When SnSiGe2 (P31m) (+3% biaxial strain in the (0001) plane) is calculated with DFT-PBEsol, the DOS within ~0.4 eV of EF is 0.112 states/eV per atom, the E(ε) − E(0) is 18.87 meV/atom and the average in-plane normal stress (+ tensile, − compressive) is 3.997 GPa.

When a sheet of Bi2Sc2SeTe5 is calculated with DFT-PBEsol, the average nearest-neighbor distance is 2.858 Å, the distance between the outermost atomic planes is 7.163 Å, the lattice parameter a is 4.151 Å, the lattice parameter b is 7.339 Å and the ⟨dNN⟩ (Sc site, 6-fold coordination) is 2.910 Å.